Computed values

MACE-MPA-0 (machine-learned potential) gives ordered PbHf0.5Ti0.5O3 (space group P4mm, tetragonal) ((001) in-plane biaxial strain of -0.8%) an average volume per atom of 14 Å3/atom.